With rev-vdW-DF2, we obtain for CH2C(CH)N* dissociating to CH2CCH* + N* on Al/Cu-terminated θ-CuAl2(101) (remark: the surface itself rearranges) a C-N bond length in the transition state (breaking bond) of 2.05 angstrom, a ν‡ (magnitude of the imaginary frequency, fixed slab) of 399 cm^-1, a q_Bader(ads) at the TS of -3.25 e and a ZPE correction to Ea,fwd of -0.11 eV.
With rev-vdW-DF2, we obtain for loss of one N atom from adsorbed CHCHN to the surface, forming C2H2* and N*, on Al-terminated NiAl(100) (remark: a much lower path may exist) a C-N bond length in the transition state (breaking bond) of 1.81 angstrom, a ν‡ (magnitude of the imaginary frequency, fixed slab) of 241 cm^-1, a q_Bader(ads) at the TS of -3.52 e and a ZPE correction to Ea,fwd of -0.09 eV.
With rev-vdW-DF2, we obtain for the reaction CN* → C* + N* on Al-terminated D023-ZrAl3(110) a C-N bond length in the transition state (breaking bond) of 1.98 angstrom, a ν‡ (magnitude of the imaginary frequency, fixed slab) of 237 cm^-1, a q_Bader(ads) at the TS of -4.15 e and a ZPE correction to Ea,fwd of -0.05 eV.
With rev-vdW-DF2, we obtain for the dissociation of adsorbed CH3NCCH to adsorbed CH3N and CHC on Sc/Si-terminated ScSi(010) (c < a < b setting) a C-N bond length in the transition state (breaking bond) of 2.18 angstrom, a ν‡ (magnitude of the imaginary frequency, fixed slab) of 217 cm^-1, a q_Bader(ads) at the TS of -2.63 e and a ZPE correction to Ea,fwd of -0.11 eV.